Calculated properties

Sc2Ir (Fd-3m); vdW-DF-cx; density of states within about 0.4 eV of the Fermi level 0.804 states/eV per atom
Y3Au2Ga(110) surface (P4/mmm), 7.5-Å-thick slab; PBEsol; work function 3.53 eV
Sn2Pt2SSe7 (Cm), sheet, 1 layer; LDA; hole mass (harmonic mean over directions) 0.433 m_e
Cu4MnSe4 (I-42m), (001) surface, 16.7 Å film; optPBE-vdW; density of states within about 0.2 eV of the Fermi level 0.436 states/eV per atom; spin polarisation near the Fermi level 86.45 %; largest spin moment on one atom 3.348 μB